DFT results

crystal, case, theory, remark, result
interstitial H in amorphous InGaZnO4, 168-atom sample no. 3, HSE06 (relaxed in HSE06), a learned potential made the glass; not checked against measurements; the RPA puts such levels lower in energy, "+1/-1 charge-state transition level measured downward from the CBM (each charge at its preferred site, non-hydride configurations excluded at -1) -0.89 eV; (+1/-1) charge transition level below the conduction band minimum, between the most stable site of each charge state -0.48 eV"
α-cristobalite SiO2(101) with 4.9 single Si-OH groups per nm², "reaction O-ZrCl3* + NH3 → O-ZrCl2(NH2)* + HCl (co-reactant's ligand exchange; following O-H* + ZrCl4 → O-ZrCl3* + HCl; the grafted Zr is bonded to one O and one OH of the surface), surface supercell of 1.63 nm²", ωB97M-V//r2SCAN+rVV10, r2SCAN+rVV10 missed its lab check on barriers, "forward reaction barrier from the adsorbed state 1.95 eV; transition state energy with respect to the isolated reactants 0.74 eV; reverse barrier from the adsorbed products 0.03 eV; energetic span δE, max(Ej − Ei) with state j after state i, desorption included 2.12 eV"
reaction Ru(PhEt)* → Ru* + PhEt* on Ru(10-15), PhEt: ethylbenzene, harmonic transition-state theory on r2SCAN+rVV10//rev-vdW-DF2, "the same calculation in rev-vdW-DF2 missed its lab check on barriers; the barrier may be too low, as DFT didn't follow the whole path", "log10 of the forward rate constant in s⁻¹ at 200 °C 1.7; log10 of the forward rate constant in s⁻¹ at 300 °C 3.6; log10 of the forward rate constant in s⁻¹ at 400 °C 5.0; lg(k_rev/s⁻¹) at 300 °C, site-normalised, unit coverages 5.6"
(110)-oriented silicon in which every top surface atom carries one H atom, "etch step (*Si)(*SiH)SiCl2 + HCl(g) → (*SiH)SiCl3 + *SiH (HCl breaking the Si-Si back bond; once the site has reacted with 1 HCl), in-plane cell area of 1.25 nm²", HSE06-D3(BJ)//r2SCAN+rVV10, "its k-points omit Γ, so the gap may be too wide", "computed band gap of the thin slab before the reaction step, including surface states 2.47 eV; pre-reaction highest occupied energy level of the slab with respect to vacuum -5.81 eV; lowest unoccupied level of the slab relative to the vacuum level before reaction -3.34 eV; computed band gap of the thin slab at the transition state, including surface states 1.17 eV; computed band gap of the thin slab with adsorbed products, including surface states 2.54 eV"
vacuum-separated ZrO2 (011) slab containing 8 cation planes and constructed from the non-centrosymmetric orthorhombic structure (space group Pca2_1), "polarization along c, H2O adsorbed on both sides, 5 per side per 38 Å² surface cell", PBEsol on r2SCAN+rVV10 geometries, not checked against measurements; includes the effect of the field from its faces' net charge, "surface excess energy per unit area relative to the parent crystal and gaseous H2O at 0 K, averaged over both sides -0.758 J m-2; excess energy over the bulk monoclinic (P21/c) polymorph and free H2O molecules at 0 K -171.3 meV per cation"
substitutional lithium on an tantalum site in a-Ta2N, unweighted average over sites, r²SCAN, a learned potential made the glass, Bader charge on the Li atom 0.85 e; Bader volume of Li 2.9 Å³; μ(Li) 0.0 μ_B; nearest-neighbor distance of Li 2.00 Å
amorphous In-Ga-O with In:Ga = 1:5, "O atom (bonded to 3 Ga; 3.96 Å from the defect) at interstitial H (charge -1; as a hydroxyl; nearest metals Ga at 2.5 Å, In at 2.6 Å, Ga at 2.7 Å, Ga at 3.0 Å and Ga at 3.1 Å)", HSE06 on r2SCAN geometries, "such values missed their lab check; a learned potential made the glass; metals trap two of the electrons, and in HSE06 such forms are almost never as stable as charge +1", C_Q (e²qQ/h) of ¹⁷O 6.93 MHz
vacuum-separated HfO2 (001) slab containing 3 cation planes and constructed from the non-centrosymmetric orthorhombic structure (space group Pca2_1), "c as the polar axis, unpassivated", HSE06 on r2SCAN+rVV10 geometries, not checked against measurements, parent bulk phase energy with the monoclinic (P21/c) bulk set to zero 72.4 meV per cation
gas-phase reaction TeH(OtBu) → TeH(OH) + Me2C=CH2, -, ωB97M-V//PBE0-D3(BJ) in PySCF, not checked against measurements, "ΔH^‡(298 K), single step 227.0 kJ mol⁻¹"
clean Rh(111), "O atom (bonded to S, and to Rh of the surface) of intact adsorbed SOCl2, surface concentration Γ = 1.01 nm⁻²", PBEsol ΔSCF on r2SCAN+rVV10 geometries, "at best metastable, as a reacted form is lower", "O 1s binding energy (referenced to the Fermi level, calibrated to one measured line) 531.05 eV"
intact Ge–Ge bond close to the GeO2/Ge(001) interface, "1.1 Å into the Ge from interface 1, total charge 0, reaction: Ge-Ge + H2O → Ge-OH + H-Ge", r2SCAN + harmonic transition-state theory, one path at one site in one model; an end point may not be fully relaxed; only H's modes are counted; no tunnelling; not checked against measurements, "forward H/D kinetic isotope effect at 125 °C 5.5; forward H/D kinetic isotope effect at 400 °C 2.9; reverse-rate isotope ratio, H over D, at T = 125 °C 2.1; reverse-rate isotope ratio, H over D, at T = 400 °C 1.7"
F on O's site in amorphous In-Ga-Zn oxide (In:Ga:Zn = 1:3:6), "at an O site originally bonded to Ga at 1.93 Å, Zn at 1.96 Å, Zn at 1.99 Å, Zn at 2.05 Å, Fermi level at the conduction band minimum, against ½F2 and ½O2", r²SCAN, a learned potential made the glass; not checked against measurements; one site in one model, "E_form, charge state +1 -0.74 eV"
gaseous W(CO)5(PH3), name: pentacarbonyl(phosphine)tungsten, ωB97X-D3(BJ), -, Hirshfeld atomic charge of W -0.04 e; Hirshfeld q_min(CO ligand) -0.05 e; highest net charge on an individual carbonyl ligand from Hirshfeld population analysis -0.03 e; net charge on coordinated phosphine from Hirshfeld population analysis 0.20 e
pseudomorphic Fe on clean MgO(100), -, r2SCAN+rVV10, -, in-plane biaxial strain relative to the film's own bulk bcc (100) (positive = tensile) 3.9 %
a-Al2O3 with a surface OH coverage of 7.2 per nm², "reaction O-H* + SnCl4 → O-SnCl3* + HCl, supercell area of 1.11 nm²", r2SCAN+rVV10, one patch of a glass that a learned potential made; other bonds change too; the slab has a lower form, length of the new Sn-O bond in the product 2.05 Å
wurtzite AlN with La on 33.3% of the cation sites, "(0001) film at -3% biaxial strain, one quasi-random Al32La16N48 cell", r2SCAN+rVV10, -, calculated density 5.046 g cm⁻³; effective IR-active phonon frequency for E ⊥ c 422 cm-1; effective polar-mode frequency along the c-axis 392 cm-1